We ran rVV10 on rhombohedral Lu2PbI2 (R-3m) (-2.25% equibiaxial strain in (0001), other strain components zero) (remark: without LO-TO splitting) and found that its highest optical phonon frequency at Γ is 140 1/cm.
When tetragonal Na2CdSnSe4 (I-4) is calculated with r²SCAN (remark: without LO-TO splitting), the highest optical phonon frequency at Γ is 235 1/cm.
We ran PBEsol on monoclinic strontium scandate (P21/m) (remark: without LO-TO splitting) and found that its highest optical phonon frequency at Γ is 573 1/cm.
We ran r2SCAN+rVV10 on rhombohedral tin diiodide (R-3m) (remark: without LO-TO splitting) and found that its highest optical phonon frequency at Γ is 139 1/cm.
When SrPtSn (P4/nmm) is calculated with SevenNet-l3i5 (machine-learned potential) (remark: without LO-TO splitting), the highest optical phonon frequency at Γ is 148 1/cm.
We ran GFN1-xTB (tight binding) on monoclinic Mo2WSe6 (Cm) (pressure: 0.5 GPa) (remark: doubtful: it relaxed to a cell whose proportions differ from the given one's by over 8%; without LO-TO splitting) and found that its highest optical phonon frequency at Γ is 302 1/cm.
When NaLiSrSiO4 (I-4) (-1% biaxial strain in the (001) plane) is calculated with PBEsol (remark: without LO-TO splitting), the highest optical phonon frequency at Γ is 859 1/cm.
We ran HISS on tetragonal V4MoAl (P4/mmm) (remark: without LO-TO splitting) and found that its highest optical phonon frequency at Γ is 355 1/cm.
When orthorhombic ordered Ga0.5Al0.5P (Pmn21) is calculated with PBEsol (remark: without LO-TO splitting), the highest optical phonon frequency at Γ is 435 1/cm.
When hexagonal Mn3Ge (P63/mmc) (+2.4% biaxial strain in the (11-20) plane) is calculated with HSE06 (remark: without LO-TO splitting), the highest optical phonon frequency at Γ is 229 1/cm.
When monoclinic RbBiCl3F (Cm) is calculated with HSE06 (remark: without LO-TO splitting), the highest optical phonon frequency at Γ is 272 1/cm.
We ran LDA on tetragonal HfSe (I41md) (in the unit cell of HfS) (remark: without LO-TO splitting) and found that its highest optical phonon frequency at Γ is 294 1/cm.
When trigonal NbSnS2Se2 (P-3m1) (+2.4% biaxial strain parallel to (0001)) is calculated with HSE06+D3(BJ) (remark: without LO-TO splitting), the highest optical phonon frequency at Γ is 366 1/cm.
We ran HSE06 on rhombohedral LiScSn2O6 (R3) (+2.4% [0001] uniaxial strain, lateral dimensions fixed) (remark: without LO-TO splitting) and found that its highest optical phonon frequency at Γ is 697 1/cm.
When tetragonal vanadium(II) oxide (P4/nmm) (+0.75% [100]/[001] shear strain) is calculated with HSE06 (remark: doubtful: the cell may not be fully relaxed; without LO-TO splitting), the highest optical phonon frequency at Γ is 521 1/cm.
We ran r²SCAN on tetragonal AgIn3Sb2Te2 (P-4m2) (+3% biaxial strain parallel to (001)) (remark: without LO-TO splitting) and found that its highest optical phonon frequency at Γ is 171 1/cm.